Computed values

Within rev-vdW-DF2, the surface reaction SiCl2N(CH3)2(ads) → SiClN(CH3)2(ads) + Cl(ads) on ScSi(010) with mixed Sc/Si termination (c < a < b) (remark: the saddle has no imaginary mode on a rigid slab) is found to have a length of the breaking Si-Cl bond in the transition state of 2.62 Å, a net charge on the adsorbate at the saddle point (Bader partitioning) of -1.09 e and a ZPVE correction to the forward barrier height of -0.01 eV.
the transition state of the gas-phase abstraction Co(acac)2 + OH → Co(CH3C(O)CHC(CH2)O)(acac) + H2O (quintet path; acac: acetylacetonate) was studied in ωB97X-D3(BJ), where its length of the breaking C–H bond equals 1.22 Å, its C–H Mayer BO (bond being broken) equals 0.67, its bond-forming O···H distance equals 1.31 Å and its MBO of the forming O–H bond equals 0.38.